First-principles data

[r2SCAN+rVV10] monoclinic ScSe2 (space group C2/m): formation energy = -1.6 eV per atom